DFT results

We ran DFT-PBEsol on palladium ditelluride in P-3m1 and found that its unit cell dimension a is 4.040 Å, its c is 5.075 Å, its density ρ is 8.371 g/cm3, its mean distance to the closest neighbouring atom is 2.697 Å, its minimum distance from Te to its nearest neighbors is 2.697 Å and its longest center-to-vertex distance in the Te coordination polyhedron is 2.697 Å. In experiments on PdTe2 (P-3m1), a = 4.037, c = 5.132 Å (merenskyite) and the density is 8.3 g/cm³ (Cd(OH)2 (C6) type, single crystal, X-ray density).

When magnesium antimonide in P-3m1 (pressure: 1 GPa) is calculated with DFT-PBEsol, the unit cell dimension a is 4.525 Å, the c is 7.125 Å, the density ρ is 4.158 g/cm3, the mean distance to the closest neighbouring atom is 2.859 Å, the minimum distance from Mg to its nearest neighbors is 2.810 Å and the longest center-to-vertex distance in the Mg coordination polyhedron is 3.222 Å. Experiment gives Mg3Sb2 (trigonal A-type La2O3 structure, P-3m1) at ambient pressure a = 4.573, c = 7.229 Å (298 K). Experiment gives Mg3Sb2 (α, P-3m1) at ambient pressure a density of 4.088 g/cm³.

When Zn2SeTe in P-4m2 (+1% uniaxial strain along [001]) is calculated with DFT-PBEsol, the unit cell dimension a is 4.132 Å, the c is 5.900 Å, the density ρ is 5.562 g/cm3, the mean distance to the closest neighbouring atom is 2.509 Å, the minimum distance from Se to its nearest neighbors is 2.478 Å and the longest center-to-vertex distance in the Se coordination polyhedron is 2.478 Å.

We ran DFT-PBEsol on CuAu-ordered GaAlAs2 in P-4m2 (-2.4% uniaxial strain along [001]) and found that its unit cell dimension a is 4.042 Å, its c is 5.527 Å, its density ρ is 4.533 g/cm3, its mean distance to the closest neighbouring atom is 2.447 Å, its minimum distance from As to its nearest neighbors is 2.446 Å and its longest center-to-vertex distance in the As coordination polyhedron is 2.451 Å.